Simulation summary

Q: What does PBEsol on rescaled r2SCAN geometries give for the B–vacancy complex in cubic Ta in #229 (B next to 9 Ta, including the vacancy's formation, B taken from α-rhombohedral B) (remark: not checked against measurements)?
A: The energy of solution ΔE$_{sol}$ (ZPE not included) is 1.92 eV.

Q: What does ωB97M-V/C-PCM//B3LYP-D4 give for the aqueous cleavage of the Si-Ge bond of SiH2(GeH3)-GeH3 (a cluster model of SiGe) by F⁻ (1 further explicit water, etchant at 1 mol/L, associative path) (remark: this method missed its lab check; no saddle was found, so a constrained structure stands in for it; with so few waters the separated reactants lie too high, so the etchant seems too reactive)?
A: The Gibbs energy of the Si–Ge cleavage transition state (TS2) at 25 °C measured from the reactants at infinite separation is 19.3 kJ/mol and the Gibbs free energy of TS3 (Si-O bond formation) relative to the separated reactants at 25 °C is 27.0 kJ/mol.

Q: What does r²SCAN give for the recoil ejection of H from the surface of H/Si(110) at 1 ML on top Si sites, with an excess of 4.8 H per nm² (kick along the outward normal to the H atom, which has 1 H-Si bond to the surface and is outermost, 1.25 nm² cell at 0 K) (remark: this method missed its lab check on differences between elements' cohesive energies)?
A: The energy to remove a neutral H atom to infinity without relaxation is 3.81 eV.

Task: estimate the HSE06 result for Mg substituting for B in c-BN (charge +1, spin 1, about C3v symmetry, nucleus: N with 4 B at 1.55 to 1.57 Å, 2.37 Å from the atom with the most spin, mean of 6 alike) (remark: probably depends on the cell's size).
Answer: ¹⁴N A-tensor eigenvalue of smallest magnitude -0.08 MHz, nitrogen-14 hyperfine interaction tensor eigenvalue with the middle absolute value 0.09 MHz, ¹⁴N HFC tensor principal value of greatest magnitude 5.44 MHz and core spin-polarisation contribution to the ¹⁴N Fermi contact term -1.84 MHz

Q: What does r²SCAN give for a Zn atom (bonded to 4 O; 3.29 Å from the defect) at an O vacancy with one H 2.3 Å away (charge -1; as H on metal; the missing O was bonded to 1 Ga and 3 Zn; the metals nearest to the vacant site are Zn at 1.3 Å, Ga at 1.5 Å, Zn at 2.0 Å, Zn at 2.4 Å and Zn at 3.5 Å) in amorphous gallium zinc oxide with an atomic Ga:Zn ratio of 1:5 (remark: not checked against measurements; a learned potential made the glass; metals trap two of the electrons, and in HSE06 such forms are almost never as stable as charge +1; without the cell's charged background, about 0.2 eV higher per unit of positive charge; with the core hole its sign may differ)?
A: The initial-state contribution to the Zn 1s binding energy shift from the average over Zn atoms in the defect-free film is 0.01 eV and the initial-state ΔBE(Zn 1s) vs. the same atom without the defect is 0.05 eV.

Q: What does optB88-vdW//rev-vdW-DF2 give for Al(C$_{2}$H$_{5}$)$_{2}$F adsorbed on the (10$\bar{1}$1) facet of Ni$_{2}$Al$_{3}$ with Al as the terminating layer (remark: the same calculation in rev-vdW-DF2 missed its lab check on binding energies)?
A: The Gibbs adsorption energy within the harmonic approximation at 200 °C and 10 Pa is -0.66 eV, the Gibbs adsorption energy within the harmonic approximation at 300 °C and 10 Pa is -0.38 eV and the Gibbs adsorption energy within the harmonic approximation at 400 °C and 10 Pa is -0.11 eV.

Task: estimate the ωB97X-D3(BJ) result for the reactant complex for gas-phase abstraction from RhCl3 by GeH3 to give RhCl2 and GeH3Cl (spin-1/2 state).
Answer: r_Rh–Ge (extra reactant–reactant bond) 2.40 Å, bond order (Mayer) of the additional Rh···Ge bonding interaction between the reactants 0.74, Hirshfeld fragment charge (first reactant) -0.13 e and net unpaired spin population on the atoms from the first reactant 1.03

Q: What does PBEsol on HSE06 geometries give for Ca substituting for Al in 2H-AlN (charge +1, spin 1, about Cs symmetry, nucleus: Ca with 5 N at 2.16 to 2.85 Å, part of the defect, 2.23 Å from the atom with the most spin) (remark: the isotropic part lacks core polarization)?
A: The ⁴³Ca Fermi-contact hyperfine constant is 5.32 MHz and the anisotropic ⁴³Ca hyperfine constant b (A∥ = a + 2b) is 3.44 MHz.

Task: estimate the result of a mean-field microkinetic model on optB88-vdW//rev-vdW-DF2 (worse than guessing on published processes) for thermal (non-plasma) ALD of MoSi$_{2}$ on the Mo/Si-terminated tetragonal MoSi$_{2}$(110) surface, MoBr$_{4}$ first, then Si$_{2}$H$_{6}$ (doses: 10 Pa for 2 s then 100 Pa for 10 s, with 5 s purges) (remark: this model missed its lab check; growth from the precursor alone may be false; a dose's limit may be the assumed depth at some temperatures; near this end, the cycles swing, perhaps falsely, and their mean is taken).
Answer: ALD window lower temperature limit, 50–400 °C scan 300 °C

Q: What does HISS give for a Sr vacancy in tetragonal O$_{3}$SrTi (net spin 1 μB at charge -1 and 0 μB at charge -2) (remark: one charge is never the lowest (negative U); depends on the cell's size; may include a distortion of the host itself; from an extrapolated curve; such values missed their lab check)?
A: The reorganization energy in charge state -1, from the optimized geometry of charge state -2 is 1.46 eV and the HR factor, q = -1, starting at the q = -2 geometry is 45.

Task: estimate the ωB97X-D3(BJ) result for the proton-transfer transition state of the gas-phase ligand exchange Co(CH2CHCH2)(CO)3 + (CH3)2NNH2 → Co(CH3N(CH3)NH)(CO)3 + CH3CHCH2 (via the spin-singlet route).
Answer: length of the breaking Co–C bond 2.22 Å, MBO(Co–C) for the breaking bond 0.73, length of the breaking H–N bond 1.33 Å, MBO(H–N) for the breaking bond 0.36, forming Co–N bond length 1.93 Å and Mayer bond index for the forming Co-N bond 0.68

Task: estimate the rev-vdW-DF2 result for N$_{2}$H$_{4}$ adsorbed at Ru(0001) with 1.3 nm⁻² of pre-adsorbed chd (1.59 nm² cell, chd: 1,3-cyclohexadiene) (remark: the search may have missed a lower arrangement of the layer).
Answer: d$_{min}$(N–Ru), adsorbate N to surface Ru 2.19 Å, d(N–H) in the adsorbate 1.03 Å and internal N-N bond length of the adsorbate 1.47 Å

Task: estimate the GGA-PBEsol result for tetragonal P42/nmc HfO$_{2}$ co-doped with Al on 3.12% of cation sites and H on 1.56% of anion sites (stress-free, one quasi-random Hf31AlO63H cell) (remark: the same calculation in r2SCAN+rVV10 missed its lab check; the tetragonal cell is distorted, and is tetragonal only on average).
Answer: energy difference from the polar Pca2_1 phase, E − E(Pca2_1) 52.6 meV per formula unit

Task: estimate the r2SCAN+rVV10 result for a regular Hf-O bond near the interface of HfO2 on Si(001) (1.7 Å into the amorphous HfO2 from interface 1, the upper (001) face of Si against HfO2, total charge 0, reaction: among the atoms of Hf-O + HF, a step that breaks Si-O, O-Hf, O-H and Hf-F and forms Si-F, O-H and O-Hf) (remark: one path at one site in one model; a more direct path may be much lower; an end point may not be fully relaxed; not checked against measurements).
Answer: forward reaction barrier 2.40 eV and energy of the transition state relative to the final state 0.89 eV

Q: What does r2SCAN+rVV10 give for tetragonal P4mm PbTiO$_{3}$ (001) grown on a SrO-terminated SrRuO$_{3}$(001) bottom electrode and capped with an Ir(001) top electrode, in short circuit (17 cation planes thick, ending in TiO2, cubic perovskite SrRuO3 and fcc Ir strained to fit the film, abrupt single-domain model, polarized away from the top interface, at the interface that the polarization points away from) (remark: not checked against measurements)?
A: The interlayer spacing between the last cation layer of the film and the first electrode layer is 2.28 Å, the vertical buckling in the electrode's terminating layer at the interface is 0.00 Å, the areal charge density σ of the nearer electrode half from Bader analysis is 1.83 e/nm², the average atoms-in-molecules (AIM) charge q(O) of the film's outermost oxygen is -1.11 e and the height of the film's outermost O atom relative to its last cation plane is 0.24 Å.

Task: estimate the r2SCAN on HSE06 geometries result for Zn substituting for Sn complexed with Nb substituting for Sn in rutile O$_{2}$Sn in #136 (charge +1, spin 1, about C1 symmetry, nucleus: Sn with 6 O at 2.03 to 2.08 Å, 4.7 Å from the atom with the most spin).
Answer: spin density integrated over the atom's Voronoi cell -0.001 electrons